DFT results

MgGa2Te4 (R-3m); r²SCAN; hole mass (harmonic mean over directions) 0.930 m_e
ordered K0.75Rb0.25SrBi (I4mm); PBEsol+D3(BJ) (remark: doubtful); hole mass (harmonic mean over directions) 1.140 m_e
RbScSe2 (R-3m); vdW-DF; hole mass (harmonic mean over directions) 0.431 m_e; shear modulus (Hill average) 25.16 GPa; Young's modulus (Hill average) 62.36 GPa; elastic constant C11 74.71 GPa; elastic constant C12 21.57 GPa
Na2TaBiO6 (R3); PBEsol; hole mass (harmonic mean over directions) 3.735 m_e; shear modulus (Hill average) 67.25 GPa; Young's modulus (Hill average) 171.9 GPa; elastic constant C11 235.9 GPa; elastic constant C12 69.65 GPa
Cu2CdSnTe3S (Cm); HISS; hole mass (harmonic mean over directions) 0.279 m_e; energy of mixing from Cu2CdSnTe4 and Cu2CdSnS4 in the I-42m structure 22.82 meV/atom
KRbGeAs2 (Ima2); r²SCAN; hole mass (harmonic mean over directions) 1.014 m_e; highest zone-centre vibration of the computed cell 271.9 cm⁻¹; energy of mixing from Rb2GeAs2 and K2GeAs2 in the Ibam structure 3.369 meV/atom
Al6NP5 (Pmm2); r²SCAN+D3(BJ)-ATM; hole mass (harmonic mean over directions) 0.422 m_e
MgZn3Se2Te2 (P3m1); r²SCAN+D3(BJ); hole mass (harmonic mean over directions) 0.359 m_e
ZnCdAl2Br8 (P1); r²SCAN+D3(BJ) (remark: doubtful); hole mass (harmonic mean over directions) 2.791 m_e
CsRbCdZrO4 (I-4); LDA (remark: doubtful); hole mass (harmonic mean over directions) 3.134 m_e
ordered CdSi0.5Ge0.5P2 (I-4); OFR2; hole mass (harmonic mean over directions) 0.254 m_e
MgPb4S5 (Immm); r²SCAN; hole mass (harmonic mean over directions) 0.275 m_e
Sc5Ga3N8 (Pmmm); PBEsol; hole mass (harmonic mean over directions) 0.310 m_e; shear modulus (Hill average) 138.7 GPa; Young's modulus (Hill average) 340.4 GPa; Poisson's ratio (Hill average) 0.227; longitudinal speed of sound in a polycrystal 8.574 km/s
Mg2TiGeO6 (R3); LDA; hole mass (harmonic mean over directions) 1.556 m_e
CdZnSi2Sb4 (I-4); LDA; hole mass (harmonic mean over directions) 0.095 m_e
Sn5SiO12 (Cm); r²SCAN (remark: doubtful); hole mass (harmonic mean over directions) 4.778 m_e
ordered Cd0.5Mg0.5S0.75Se0.25 (Amm2); LDA; hole mass (harmonic mean over directions) 0.397 m_e
HgHfCl6 (R-3); LDA; hole mass (harmonic mean over directions) 2.183 m_e
ordered MgS0.4Se0.2Te0.4 (Cm); LDA+U (remark: doubtful); hole mass (harmonic mean over directions) 0.660 m_e
AuSbS2 (Pm); r²SCAN+D3(BJ) (remark: doubtful); hole mass (harmonic mean over directions) 1.423 m_e
ScSeH (P-6m2); MS2; hole mass (harmonic mean over directions) 0.151 m_e
Ca2MgB2O6 (C2/m); PBEsol (remark: doubtful); hole mass (harmonic mean over directions) 1.457 m_e
CuNbVO6 (P1); PBEsol (remark: doubtful); hole mass (harmonic mean over directions) 3.094 m_e
Sc2LiCuO4 (R-3m), superlattice period 1 + 1; PBEsol (remark: doubtful); hole mass (harmonic mean over directions) 5.757 m_e
ZrSi2C3 (Imm2); r²SCAN; hole mass (harmonic mean over directions) 0.813 m_e
Cd2MgSTe2 (Cm); TASK (remark: doubtful); hole mass (harmonic mean over directions) 0.435 m_e
RbLaO2 (R-3m); optB88-vdW (remark: doubtful); hole mass (harmonic mean over directions) 1.305 m_e
YGa4BN6 (P3m1); HSE06 (remark: doubtful); hole mass (harmonic mean over directions) 1.071 m_e
KLu2NbO6 (C2/m); r²SCAN+D3(BJ) (remark: doubtful); hole mass (harmonic mean over directions) 1.966 m_e
Cs2TaSI5 (I4mm); PBEsol; hole mass (harmonic mean over directions) 0.752 m_e; shear modulus (Hill average) 5.83 GPa; Young's modulus (Hill average) 14.81 GPa; elastic constant C11 23.34 GPa; elastic constant C12 3.76 GPa; elastic constant C13 6.98 GPa
ordered Mg0.4Cd0.2Zn0.4S (I-4m2); LDA; hole mass (harmonic mean over directions) 0.818 m_e; shear modulus (Hill average) 21.66 GPa; Young's modulus (Hill average) 58.90 GPa; elastic constant C11 106.8 GPa; elastic constant C12 40.42 GPa
Ag2RaSiS4 (I-42m); PBEsol; hole mass (harmonic mean over directions) 0.537 m_e; shear modulus (Hill average) 16.12 GPa; Young's modulus (Hill average) 44.16 GPa; elastic constant C11 85.07 GPa; elastic constant C12 72.34 GPa